Calculated properties

1. AlMe3 adsorbed on fluorinated rutile TiO2(110), with 5.2 terminal F and 5.2 bridging F per nm², molecularly adsorbed at 0.87 per nm²: RPBE-D3//r2SCAN+rVV10 (remark: not checked against measurements; the gap nearly closes, so it's sensitive to the cell and method; depends on the slab's thickness; counts from the monomer, though the vapour can be largely dimers; the surface is metastable, as it has a lower form; at best metastable, as a reacted form is lower in r2SCAN+rVV10) energy of adsorption, negative when adsorption is favorable -0.44 eV
2. SiH3Br* on Si-terminated t-MoSi2(112): rev-vdW-DF2 (remark: this method missed its lab check) Ead (negative = bound) -0.40 eV, formation energy relative to SiH4(g), HBr(g) and H2(g) -1.14 eV
3. HCOOH adsorbed on the Ru(0001) surface: RPBE//rev-vdW-DF2 (remark: the same calculation in rev-vdW-DF2 missed its lab check) Ead (negative = bound) -0.19 eV, formation energy relative to H2O(g), CH4(g) and H2(g) 1.95 eV
4. octafluorocyclobutane adsorbed on Ge(100)-(2×1), with one Cl on each dimer atom, molecularly adsorbed at 0.78 per nm²: r2SCAN+rVV10 (remark: not checked against measurements) energy of adsorption, negative when adsorption is favorable -0.25 eV
5. HCl adsorbed on the Co(0001) surface: rev-vdW-DF2 (remark: this method missed its lab check) Ead (negative = bound) -0.23 eV
6. AlMe2(OiPr) adsorbed on hydroxylated α-Al2O3(0001), with 15.3 bridging OH per nm², molecularly adsorbed at 0.73 per nm²: ωB97M-V//r2SCAN+rVV10 (remark: not checked against measurements; counts from the monomer, though the vapour can be largely dimers) energy of adsorption, negative when adsorption is favorable -2.21 eV
7. Si(OEt)4 adsorbed on TiN(111), with a full layer of O in the places of the next N, and H on one O in three, coverage 0.62 per nm², intact: vdW-DF2 (remark: not checked against measurements; an idealized termination) energy of adsorption, negative when adsorption is favorable -1.11 eV
8. Hf(MeCp)2Me(OMe) adsorbed on α-cristobalite SiO2(101) with 4.9 single silanols per nm², molecularly adsorbed at 0.61 per nm²: r2SCAN+rVV10 (remark: this method missed its lab check) energy of adsorption, negative when adsorption is favorable -1.14 eV
9. MoCl5 on a (2×1)-O overlayer at threefold hollows on W(110), θ_O = 1/2 ML, molecularly adsorbed at 0.88 per nm²: r2SCAN+rVV10 (remark: not checked against measurements; at best metastable, as a reacted form is lower in r2SCAN+rVV10) energy of adsorption, negative when adsorption is favorable -2.44 eV
10. HNMe2 adsorbed on bare rutile SnO2(110), molecularly adsorbed at 0.78 per nm²: rev-vdW-DF2//r2SCAN+rVV10 (remark: depends on the slab's thickness) energy of adsorption, negative when adsorption is favorable -2.12 eV
11. HCl adsorbed on Si0.5Ge0.5(100)-(2×1), with one Cl on each dimer atom, coverage 0.82 per nm², intact: HSE06-D3//r2SCAN+rVV10 (remark: not checked against measurements; one random arrangement of the alloy) energy of adsorption, negative when adsorption is favorable -0.17 eV
12. EtOH adsorbed on Si(100)-(2×1), with one OH and one H on each dimer, and every OH on the same side of the row, molecularly adsorbed at 0.85 per nm²: rev-vdW-DF2//r2SCAN+rVV10 (remark: not checked against measurements) energy of adsorption, negative when adsorption is favorable -0.79 eV
13. SiH3I adsorbed on the (110) facet of Mo3Si with Si as the terminating layer: r2SCAN+rVV10//rev-vdW-DF2 (remark: the same calculation in rev-vdW-DF2 missed its lab check; some starts fell apart, so it may be short-lived) Ead (negative = bound) -1.84 eV, formation energy relative to SiH4(g), HI(g) and H2(g) -2.53 eV
14. Zr(NMe2)4 adsorbed on hydroxylated hexagonal La2O3(0001), with 10.0 OH per nm², molecularly adsorbed at 0.83 per nm²: HSE06-D3//r2SCAN+rVV10 (remark: not checked against measurements; one of several forms of this termination; the surface is metastable, as it has a lower form) energy of adsorption, negative when adsorption is favorable -2.35 eV
15. HCN/NiAl(110) with mixed Al/Ni termination: optB88-vdW//rev-vdW-DF2 (remark: the same calculation in rev-vdW-DF2 missed its lab check) Ead (negative = bound) -1.16 eV, formation energy relative to CH4(g), NH3(g) and H2(g) 1.93 eV
16. OH/GaN(0001) with NH2 and NH3 on the top-layer Ga atoms in a 3:1 ratio, molecularly adsorbed at 0.95 per nm²: ωB97M-V//r2SCAN+rVV10 (remark: not checked against measurements; the slab has an unscreened polarization field; at best metastable, as a reacted form is lower in r2SCAN+rVV10) energy of adsorption, negative when adsorption is favorable -0.29 eV
17. Ga(tBu)3 adsorbed on bare Cu(111), molecularly adsorbed at 0.67 per nm²: vdW-DF2 (remark: the same calculation in r2SCAN+rVV10 missed its lab check) energy of adsorption, negative when adsorption is favorable -0.73 eV
18. β-Si3N4(0001) surface bearing 6.0 NH2 and 6.0 NH per nm², with adsorbed SiCl2, molecularly adsorbed at 0.67 per nm²: HSE06-D3//r2SCAN+rVV10 (remark: not checked against measurements; at best metastable, as a reacted form is lower in r2SCAN+rVV10) energy of adsorption, negative when adsorption is favorable -1.85 eV
19. C6H6 adsorbed on Si-terminated C49-TiSi2(021) (axes a < c < b): optB88-vdW//rev-vdW-DF2 (remark: the same calculation in rev-vdW-DF2 missed its lab check) Ead (negative = bound) -0.58 eV, E_f (vs. CH4(g), H2(g)) 5.69 eV
20. Mo(C6H6)2 on H-terminated diamond(100)-(2×1), one H per dimer atom, molecularly adsorbed at 0.99 per nm²: r2SCAN+rVV10 (remark: not checked against measurements) energy of adsorption, negative when adsorption is favorable -0.51 eV
21. Pt(MeCp)Me3 adsorbed on bare monoclinic HfO2(-111), molecularly adsorbed at 0.76 per nm²: ωB97M-V//r2SCAN+rVV10 (remark: not checked against measurements) energy of adsorption, negative when adsorption is favorable -1.20 eV
22. SiH(NMe2)3 adsorbed on a free monolayer of MoS2, with one top S in 16 missing, molecularly adsorbed at 0.72 per nm²: RPBE-D3//r2SCAN+rVV10 (remark: not checked against measurements; the gap nearly closes, so it's sensitive to the cell and method) energy of adsorption, negative when adsorption is favorable -0.75 eV
23. clean c-TaN(100) substrate, distorted, after H2S adsorption, molecularly adsorbed at 0.65 per nm²: RPBE (remark: the same calculation in r2SCAN+rVV10 missed its lab check; the thin slab distorts; the surface is metastable, as it has a lower form; at best metastable, as a reacted form is lower in r2SCAN+rVV10) energy of adsorption, negative when adsorption is favorable -0.24 eV
24. pyridine adsorbed on bare bixbyite In2O3(111), coverage 0.56 per nm², intact: rev-vdW-DF2//r2SCAN+rVV10 energy of adsorption, negative when adsorption is favorable -1.15 eV
25. CF2/MgO(100), clean surface, molecularly adsorbed at 0.71 per nm²: r2SCAN+rVV10 (remark: not checked against measurements; at best metastable, as a reacted form is lower in r2SCAN+rVV10) energy of adsorption, negative when adsorption is favorable -1.75 eV
26. EtI adsorbed on bare Mo(110), molecularly adsorbed at 0.89 per nm²: r2SCAN+rVV10 (remark: this method missed its lab check; at best metastable, as a reacted form is lower in r2SCAN+rVV10) energy of adsorption, negative when adsorption is favorable -1.56 eV
27. thiophene adsorbed on bare Rh(111), molecularly adsorbed at 1.01 per nm²: r2SCAN+rVV10 (remark: this method missed its lab check; at best metastable, as a reacted form is lower in r2SCAN+rVV10) energy of adsorption, negative when adsorption is favorable -2.99 eV
28. AlMe2Cl adsorbed on hydroxylated wurtzite ZnO(0001), with 5.6 bridging OH per nm², molecularly adsorbed at 0.92 per nm²: ωB97M-V//r2SCAN+rVV10 (remark: not checked against measurements; the slab has an unscreened polarization field; counts from the monomer, though the vapour can be largely dimers; at best metastable, as a reacted form is lower in r2SCAN+rVV10; a bond of the surface opens) energy of adsorption, negative when adsorption is favorable -3.14 eV
29. SiMe3(NHSiMe3) adsorbed on bare α-MoO3(010), molecularly adsorbed at 0.77 per nm²: HSE06-D3//r2SCAN+rVV10 (remark: not checked against measurements; the gap nearly closes, so it's sensitive to the cell and method) energy of adsorption, negative when adsorption is favorable -0.56 eV
30. N2H4 adsorbed on hydroxylated bixbyite Y2O3(111) with 3.1 × 10¹⁴ bridging OH per cm², molecularly adsorbed at 0.52 per nm²: RPBE-D3//r2SCAN+rVV10 (remark: not checked against measurements) energy of adsorption, negative when adsorption is favorable -1.13 eV
31. GaMe3 adsorbed on amorphous InGaZnO4 with 6.9 OH per nm², molecularly adsorbed at 0.86 per nm²: HSE06-D3//r2SCAN+rVV10 (remark: not checked against measurements; one small patch, and a learned potential made the glass; the surface is metastable, as it has a lower form; at best metastable, as a reacted form is lower in r2SCAN+rVV10) energy of adsorption, negative when adsorption is favorable -1.32 eV
32. H2 on clean Ti(0001), molecularly adsorbed at 0.84 per nm²: vdW-DF2 (remark: the same calculation in r2SCAN+rVV10 missed its lab check; at best metastable, as a reacted form is lower in r2SCAN+rVV10) energy of adsorption, negative when adsorption is favorable -0.09 eV